Computed values

## F2 adsorbed on the bare a-InGaZnO4 surface (a = amorphous), intact molecule, surface coverage 0.86 nm^-2
r2SCAN+rVV10 results
remark: one small patch, and a learned potential made the glass; at best metastable, as a reacted form is lower in r2SCAN+rVV10
shortest nonbonded distance from adsorbate F to surface Ga: 2.54 Å
largest change in F-F bond length on adsorption: 0.016 Å

## SF6 adsorbed on a bare GaN(10-10) slab, intact molecule, surface coverage 1.01 nm^-2
r2SCAN+rVV10 results
remark: at best metastable, as a reacted form is lower in r2SCAN+rVV10
shortest nonbonded distance from adsorbate F to surface Ga: 2.51 Å
largest change in S-F bond length on adsorption: 0.033 Å